GAM gives Al4GaInSb4As2 in Cm a formation enthalpy of 0.2 eV/atom. DFT-r2SCAN predicts that magnesium-site cadmium (7-fold site) in Sn3Mg6Ba2 in P31m (site fraction 1/18) has a unit-cell edge length a of 8.821 Å, a c of 4.832 Å, a mean dopant-site bond length (CN = 7) of 3.172 Å and a relative change in volume per atom of -0.243 %.